First-principles data

At the r2SCAN+rVV10 level, the band of the antisymmetric Si-O stretch of O bonded to two Si (one mode per cell) at the reacting site before the step O-SiMe3* + MgCp2 → O-Mg(C5H5)* + Si(C5H5)Me3 (earlier: SiMe3(NMe2) binds at O-H and loses NMe2 as HNMe2) on α-cristobalite SiO2(101) surface with 4.9 single silanol groups per nm² (1.6 nm² cell) (remark: such values missed their lab check in r2SCAN+rVV10) shows a band position (harmonic approximation) of 1085 1/cm and a harmonic frequency with H replaced by D of 1085 1/cm.
At the DFT (PBEsol) level, the band of the C-C stretch of CH2 bonded to C and Si (mixed with the C-C stretch of CH3 bonded to C; rock of CH3 bonded to C; the lower in wavenumber of 2 such; one mode per cell) at the reacting site after the step O-H* + Si(nPr)Cl3 → O-Si(nPr)Cl2* + HCl on hydroxylated (-111) surface of monoclinic HfO2 with 2.3 terminal OH/nm² and 2.3 bridging OH/nm² (1.3 nm² cell) (remark: such values missed their lab check in r2SCAN+rVV10; the product may have lower forms) shows a band position (harmonic approximation) of 892 1/cm.
At the r2SCAN+rVV10 level, the band of the rock of SnH3 bonded to Ge (2 modes per cell) at the reacting site after the step SnH4(g) → SnH3* + H* (at neighbouring atoms of two dimers in one row (bare Ge and bare Ge)) on (2×1) reconstruction of clean Si(001) (2.4 nm² cell) (remark: the product may have lower forms) shows an intensity-weighted mean harmonic frequency of 378 1/cm and a harmonic frequency with H replaced by D of 277 1/cm.